{"formula": "bond-breaking step HCOOH* → CHOH* + O* on chlorine-precovered molybdenum (110), 5.3 Cl nm⁻²", "case": "1.12 nm² cell", "xc": "r2SCAN+rVV10//rev-vdW-DF2", "remark": "the same calculation in rev-vdW-DF2 missed its lab check on clean surfaces' barriers; the barrier may be too high, as the path starts above the reactants' lowest state; the layer rearranges into a higher form than its reference, and a lower one may exist", "transition-state energy relative to the separately adsorbed products [eV]": 1.48, "change in transition-state energy from the clean surface, with both energies relative to the gas [eV]": 0.72}
{"formula": "breakdown of Ru(PF3)5* into Ru(PF3)4* and PF3* on an Ru(0001) surface carrying a preadsorbed N layer of 3.8 atoms per nm²", "case": "1.59 nm² cell", "xc": "r2SCAN+rVV10//rev-vdW-DF2", "remark": "the same calculation in rev-vdW-DF2 missed its lab check on clean surfaces' barriers; an adsorbed state may be short-lived; the barrier may be too high, as the path starts above the reactants' lowest state; further bonds break past the saddle", "transition-state energy relative to the separately adsorbed products [eV]": 3.57}
{"formula": "Si2H6* + Cl* → SiH3SiH2* + HCl* on Rh(111) (4.0 Cl/nm² precoverage)", "case": "1.01 nm² cell", "xc": "r2SCAN+rVV10//rev-vdW-DF2", "remark": "the same calculation in rev-vdW-DF2 missed its lab check on clean surfaces' barriers; an adsorbed state may be short-lived; a bond is so stretched that an adsorbate may be little more than its pieces; the path may rise further; only an estimate, as no saddle converged; the slab's lower magnetic state isn't used; further bonds break past the saddle; the top lies below the separated reactants or products", "transition-state energy relative to the separately adsorbed products [eV]": 2.62}
{"formula": "CO2* dissociation to CO* + O* over O-precovered (12.1 nm⁻²), Si-terminated tetragonal MoSi2(112)", "case": "1.24 nm² cell", "xc": "RPBE//rev-vdW-DF2", "remark": "the surface itself rearranges; the layer rearranges into a higher form than its reference, and a lower one may exist; the layer has a lower arrangement that the search missed; the barrier may be too high, as the path starts above the reactants' lowest state; may include a further rebuilding of the surface", "transition-state energy relative to the separately adsorbed products [eV]": 1.28}